First-principles data

Within HSE, O on F's site next to interstitial H in CaF2 in Fm-3m (in its lowest form at each charge) (remark: the pair may not be bound; an unsure charge correction; not checked against measurements) is found to have a shift per unit pressure of the (+2/+1) defect level measured from the valence band edge, E_T − E_V of -62 meV/GPa and a pressure coefficient of the (+2/+1) transition level relative to the conduction band, as depth below the CBM of 138 meV/GPa.
Within DD-r2SCAN, an aluminum–oxygen divacancy in rhombohedral lanthanum aluminate in R-3c (minimum-energy configuration at every charge state) (remark: rough, as the host's stress is far from linear; not checked against measurements) is found to have a shift per unit pressure of the (-2/-3) defect level measured from the valence band edge, E_T − E_V of 12 meV/GPa and a pressure coefficient of the (-2/-3) transition level relative to the conduction band, as depth below the CBM of -21 meV/GPa.
A Zr-site vacancy in zircon-type ZrSiO4 (minimum-energy configuration at every charge state) was studied in HSE (remark: a doubtful state; an unsure charge correction; not checked against measurements), where its shift per unit pressure of the (-2/-4) defect level measured from the valence band edge, E_T − E_V equals 19 meV/GPa and its pressure coefficient of the (-2/-4) transition level relative to the conduction band, as depth below the CBM equals 9 meV/GPa.
Within HSE, Mg on Si's site next to a vacancy of O in alpha-quartz SiO2 in P3221 (in its lowest form at each charge) (remark: energies and stresses disagree on it; its two charges lie on unlike sites or axes; not checked against measurements) is found to have a shift per unit pressure of the (0/-1) defect level measured from the valence band edge, E_T − E_V of 71 meV/GPa and a pressure coefficient of the (0/-1) transition level relative to the conduction band, as depth below the CBM of 35 meV/GPa.
Within HSE, an In-site vacancy in bixbyite indium oxide (minimum-energy configuration at every charge state) (remark: an unsure charge correction; its two charges lie on unlike sites or axes; not checked against measurements) is found to have a shift per unit pressure of the (0/-3) defect level measured from the valence band edge, E_T − E_V of 14 meV/GPa and a pressure coefficient of the (0/-3) transition level relative to the conduction band, as depth below the CBM of 23 meV/GPa.
A La-site vacancy next to a H interstitial defect in A-type lanthanum oxide (minimum-energy configuration at every charge state) was studied in HSE (remark: the pair may not be bound; an unsure charge correction; not checked against measurements), where its shift per unit pressure of the (-2/-4) defect level measured from the valence band edge, E_T − E_V equals 38 meV/GPa and its pressure coefficient of the (-2/-4) transition level relative to the conduction band, as depth below the CBM equals -33 meV/GPa.
N on O's site in monoclinic HfO2 in P21/c (in its lowest form at each charge) was studied in HSE (remark: an unsure charge correction; not checked against measurements), where its shift per unit pressure of the (+4/+2) defect level measured from the valence band edge, E_T − E_V equals -17 meV/GPa and its pressure coefficient of the (+4/+2) transition level relative to the conduction band, as depth below the CBM equals 18 meV/GPa.